DFT results

We ran PBE on K₃MoI₆ in Fm3̄m, No. 225 and found that its magnetic moment per atom is 0.3 μB/atom.
When In₃GaP₄ in P4̄3m, No. 215 (+1.2% isotropic strain within the (111) plane) is calculated with PBE, the unit-cell edge length a is 5.879 angstrom, the mass density is 4.398 g/cc, the mean distance to the closest neighbouring atom is 2.486 angstrom, the shortest In–neighbor distance in the first coordination shell is 2.572 angstrom, the longest In–neighbour distance in the first coordination sphere is 2.589 angstrom and the strain perpendicular to the (111) plane is -0.617 %.
We ran PBE+U on Tl2VO2F in C2/m and found that its magnetic moment per atom is 0.0 μB/atom.
When ZrTiSe4 in P-4m2 (at 3 GPa) is calculated with optB86b-vdW (remark: doubtful), the mean density of states in a window of roughly ±0.2 eV centred on E_F is 0.126 states/eV per atom.
When SnSi5 in P3m1 is calculated with PBE0@PBE, the calculated minimum direct band gap is 1.615 eV.
When antifluorite potassium telluride is calculated with B3PW91, the calculated VBM–CBM gap is 3.6 eV.
We ran GW (G₀W₀@PBE) on GeSiO₄ in Cmmm, No. 65 and found that its calculated VBM–CBM gap is 5.5 eV.
We ran PBE on LaYSc₂O₆ in Pm, No. 6 and found that its E_form is -3.4 eV atom⁻¹.
We ran PBE+D3(BJ) on SnSiO4 in P2 (+3% uniaxial strain along [100], other dimensions held) and found that its hole effective mass (harmonic mean over directions) is 4.098 m_0.
We ran PBE on Ba2TiSnO6 in P4/mmm (-3% biaxial strain in the (001) plane, other dimensions held) and found that its calculated VBM–CBM gap is 2.7 eV.
When TiSiC₂ in P3m1, No. 156 (-1.2% isotropic strain within the (0001) plane) is calculated with RPBE, the calculated minimum direct band gap is 1.053 eV.
We ran LDA on GaN in Fmm2 (at 1.5 GPa) (remark: doubtful: it includes the strain energy of another functional's geometry) and found that its enthalpy with the P63/mmc phase taken as zero is -58.35 meV per atom.